BiLiSr (space group Pnma) by r2SCAN + spin-orbit coupling => r2SCAN+SOC band gap 0.44 eV